At the HSE06 hybrid DFT level, the O interstitial near the interfaces of a HfO₂/SiO₂/Si(001) gate stack (0.6 Å deep in the Si from interface 1, upper Si(001) surface facing SiO₂, bonds to 2 Si at charge 0 vs. 2 Si at charge -2) (remark: one site in one model; the defect moves or rebonds away from this site) shows a shortest bond distance from the O atom, to a neighbouring Si, charge state 0 of 1.609 angstrom and a q_IAO(O), charge state 0 of -0.91 e.